When the 180° domain wall on (21-30) in wurtzite BN (an IDB* with a kink every 2½ cells, whose step moves those kinks, at +4% biaxial strain across the polar axis) is calculated with LDA on r²SCAN+rVV10 geometries (remark: not checked against measurements), the DW energy is 809.9 mJ/m² and the domain-wall migration barrier per unit area is 606.9 mJ/m². We ran LDA on r²SCAN+rVV10 geometries on the (10-10)-oriented 180° domain wall in AgI with the wurtzite structure (IDB*, zigzag orientation, biaxial strain ε = -3% in the plane normal to [0001]) (remark: not checked against measurements; the cell's two walls may interact; sensitive to the k-mesh; a lower form on the path isn't counted) and found that its DW energy is -72.7 mJ/m². We ran r²SCAN+rVV10 on the 180° domain wall on (100) in tetragonal PbTi0.917Zr0.083O3 (one random arrangement of 180 sites) (remark: not checked against measurements; the walls aren't all flat) and found that its DW energy is 193 mJ/m² and its mean Eb for domain wall motion by one step, wall kept flat is 103 mJ/m². We ran r²SCAN on r²SCAN+rVV10 geometries on the (11-20)-oriented 180° domain wall in Al0.417Ga0.583N with the wurtzite structure ((11-20) armchair IDB, one 240-site random-alloy cell) (remark: not checked against measurements) and found that its DW energy is 344 mJ/m² and its mean Eb for domain wall motion by one step, wall kept flat is 333 mJ/m². We ran r²SCAN+rVV10 on the 180° domain wall on (11-20) in wurtzite Al0.917B0.083N (the armchair inversion boundary, one random arrangement of 240 sites) (remark: not checked against measurements) and found that its DW energy is 312 mJ/m² and its mean Eb for domain wall motion by one step, wall kept flat is 273 mJ/m². When the 180° domain wall on (010) in polar orthorhombic (Pca21) Hf0.944Ti0.056O2 (with the tetragonal pattern kept and the polar layers in register, one random arrangement of 216 sites) is calculated with r²SCAN+rVV10 (remark: not checked against measurements), the DW energy is 378 mJ/m² and the mean barrier for the wall to move one step, held flat (with oxygen staying in its cation tetrahedron) is 78 mJ/m². When the (10-10)-oriented 180° domain wall in ZnS with the wurtzite structure (IDB*, zigzag orientation, biaxial strain ε = -2% in the plane normal to [0001]) is calculated with DFT-PBEsol (remark: not checked against measurements), the DW energy is 181.1 mJ/m², the domain-wall migration barrier per unit area is 299.8 mJ/m² and the change in polarization across the domain wall is 136.3 μC/cm². When a 180° domain wall of (100) orientation in Hf0.75Zr0.25O2 in its polar orthorhombic Pca2_1 structure (with the tetragonal pattern reversed and the polar layers in register, cations ordered with one Zr in each 12-atom cell) is calculated with DFT-r2SCAN (remark: not checked against measurements), the DW energy is 278.1 mJ/m², the barrier for the whole domain wall to move one step, with oxygen crossing the cation plane is 43.1 mJ/m² and the change in polarization across the wall, with oxygen crossing the cation plane is 137.8 μC/cm². We ran LDA on r²SCAN+rVV10 geometries on a 180° domain wall of (010) orientation in Hf0.5Zr0.5O2 in its polar orthorhombic Pca2_1 structure (with the tetragonal pattern kept and the polar layers shifted by half a cell, cations ordered in planes that alternate along c, at -1% biaxial strain across the polar axis) (remark: not checked against measurements) and found that its DW energy is 350.7 mJ/m² and its Eb for whole-wall migration by one step, oxygen staying within its cation tetrahedron is 72.5 mJ/m². We ran LDA on r²SCAN+rVV10 geometries on a 180° domain wall of (010) orientation in Hf0.875Ce0.125O2 in its polar orthorhombic Pca2_1 structure (tetragonal distortion pattern reversed across the wall, polar layers aligned, Pbca-like at the wall, single random configuration of 168 sites) (remark: not checked against measurements) and found that its DW energy is -42 mJ/m² and its mean barrier for the wall to move one step, held flat (with oxygen crossing the cation plane) is 297 mJ/m². When a 180° domain wall of (100) orientation in ZrO2 in its polar orthorhombic Pca2_1 structure (with the tetragonal pattern reversed and the polar layers shifted by half a cell) is calculated with DFT-PBEsol (remark: not checked against measurements), the DW energy is 697.4 mJ/m², the Eb for whole-wall migration by one step, oxygen staying within its cation tetrahedron is 218.5 mJ/m² and the polarization change across the domain wall, O staying in its cation tetrahedron is 108.8 μC/cm². When the 180° domain wall on (010) in polar orthorhombic (Pca21) HfO2 (with the tetragonal pattern kept and the polar layers in register) is calculated with HSE06 on r²SCAN+rVV10 geometries (remark: not checked against measurements), the DW energy is 365.4 mJ/m² and the Eb for whole-wall migration by one step, oxygen staying within its cation tetrahedron is 72.7 mJ/m². When the (10-10)-oriented 180° domain wall in ZnO with the wurtzite structure (IDB*, zigzag orientation, biaxial strain ε = -4% in the plane normal to [0001]) is calculated with DFT-r2SCAN (remark: not checked against measurements), the DW energy is 213.8 mJ/m², the domain-wall migration barrier per unit area is 396.5 mJ/m² and the change in polarization across the domain wall is 205.4 μC/cm². We ran HSE06 on r²SCAN+rVV10 geometries on the (11-20)-oriented 180° domain wall in Al0.917Y0.083N with the wurtzite structure ((11-20) armchair IDB, one 240-site random-alloy cell) (remark: not checked against measurements) and found that its DW energy is 234 mJ/m² and its mean Eb for domain wall motion by one step, wall kept flat is 269 mJ/m². We ran PBEsol on r²SCAN+rVV10 geometries on the 180° domain wall on (10-10) in wurtzite Al0.750Yb0.250N (the zigzag inversion boundary IDB*, one random arrangement of 216 sites) (remark: not checked against measurements) and found that its DW energy is 132 mJ/m² and its mean Eb for domain wall motion by one step, wall kept flat is 370 mJ/m². We ran r²SCAN+rVV10 on a 180° domain wall of (010) orientation in Hf0.821Ce0.179O2 in its polar orthorhombic Pca2_1 structure (tetragonal distortion pattern reversed across the wall, polar layers aligned, Pbca-like at the wall, single random configuration of 168 sites) (remark: not checked against measurements) and found that its DW energy is -35 mJ/m² and its mean barrier for the wall to move one step, held flat (with oxygen crossing the cation plane) is 328 mJ/m². When the 180° domain wall on (21-30) in wurtzite AlN (an IDB* with a kink every 2½ cells, whose step moves those kinks, at +3% biaxial strain across the polar axis) is calculated with r²SCAN+rVV10 (remark: not checked against measurements), the DW energy is 249.5 mJ/m², the domain-wall migration barrier per unit area is 145.2 mJ/m², the critical field for barrierless motion of the entire domain wall at 0 K is 20 MV/cm and the change in polarization across the domain wall is 241.7 μC/cm². When the (100) boundary between ferroelectric domains with polarizations 180° apart in tetragonal BaTiO3 (biaxially strained by -1% in the plane perpendicular to the polarization) is calculated with LDA on r²SCAN+rVV10 geometries (remark: not checked against measurements), the DW energy is 16.5 mJ/m². When the (10-10)-oriented 180° domain wall in Al0.667Lu0.333N with the wurtzite structure (IDB* boundary (zigzag), random-alloy model with 216 sites, one configuration only) is calculated with LDA on r²SCAN+rVV10 geometries (remark: not checked against measurements), the DW energy is 161 mJ/m² and the mean Eb for domain wall motion by one step, wall kept flat is 352 mJ/m². When the 180° domain wall on (010) in polar orthorhombic (Pca21) Hf0.875Ti0.125O2 (with the tetragonal pattern reversed and the polar layers in register, which is locally Pbca, one random arrangement of 168 sites) is calculated with PBEsol on r²SCAN+rVV10 geometries (remark: not checked against measurements), the DW energy is -16 mJ/m² and the mean barrier for the wall to move one step, held flat (with oxygen crossing the cation plane) is 215 mJ/m². When the (11-20)-oriented 180° domain wall in Al0.833Sc0.167N with the wurtzite structure ((11-20) armchair IDB, one 240-site random-alloy cell) is calculated with PBEsol on r²SCAN+rVV10 geometries (remark: not checked against measurements), the DW energy is 246 mJ/m² and the mean Eb for domain wall motion by one step, wall kept flat is 224 mJ/m². When the (31-40)-oriented 180° domain wall in SiC with the wurtzite structure (an IDB* broken by a kink at every 3.5 cells, which steps forward by shifting these kinks along, with both directions across the polar axis strained by -4%) is calculated with r²SCAN+rVV10 (remark: not checked against measurements), the DW energy is 633.8 mJ/m², the domain-wall migration barrier per unit area is 353.8 mJ/m², the critical field for barrierless motion of the entire domain wall at 0 K is 41 MV/cm and the change in polarization across the domain wall is 420.6 μC/cm². When a 180° domain wall lying on (11-20) in R3c LiNb0.250Ta0.750O3 (the Y wall, one random arrangement of 220 sites) is calculated with HSE06 on r²SCAN+rVV10 geometries (remark: not checked against measurements), the DW energy is 99 mJ/m² and the mean Eb for domain wall motion by one step, wall kept flat is 23 mJ/m². When the 180° domain wall on (100) in tetragonal PbTi0.667Hf0.333O3 (one random arrangement of 180 sites) is calculated with LDA on r²SCAN+rVV10 geometries (remark: not checked against measurements; the walls aren't all flat), the DW energy is 123 mJ/m².